Calculated properties

- m-ZrO$_{2}$, Sr-Ta pair (Sr$_{Zr}$–Ta$_{Zr}$), charge 0, spin 1/2, about C1 symmetry, nucleus: Zr with 7 O at 1.98 to 2.47 Å, 2.1 Å from the atom with the most spin: DFT-HSE06 (remark: this charge is never the stable one) C$_{Q}$(⁹¹Zr) -52.3 MHz, electric field gradient asymmetry parameter 0.11, spin-up minus spin-down electron count in the atom's Voronoi cell -0.015 electrons, N$_{s}$↑ − N$_{s}$↓ in the atom's PAW sphere -0.002 electrons, atomic d spin population ρ$_{d}$ (PAW sphere) -0.011 electrons